Computed values

[r2SCAN] intermetallic TiV2Ir [F-43m, No. 216], Hf_{V} defect (next to 4 Ti and 4 V), 1 in 16: unit-cell parameter a = 6.091 Å, average bond length at the dopant site (8 nearest neighbors) = 2.718 Å, change in average atomic volume = 1.622 %
[r2SCAN] Na3InSb2 [P21/c], Ge substituting for Sb (site 3 of 4), 1 in 16: unit-cell parameter a = 10.37 Å, lattice parameter b = 7.933 Å, c lattice constant = 16.56 Å, average bond length at the dopant site (9 nearest neighbors) = 3.112 Å, change in average atomic volume = -0.962 %
[r2SCAN] Ga4AlPSb4 [R3m, No. 160]: unit-cell parameter a = 4.257 Å, c lattice constant = 52.01 Å, D_calc = 5.029 g/cm3, average nearest-neighbour interatomic distance = 2.566 Å, shortest interatomic contact = 2.369 Å
[HSE06] sodium hydroselenide [Ama2, No. 40], As_{Se} defect, 1 in 16: unit-cell parameter a = 7.535 Å, lattice parameter b = 6.553 Å, c lattice constant = 6.277 Å, ⟨d_NN⟩ at the dopant site = 1.528 Å, change in average atomic volume = 0.840 %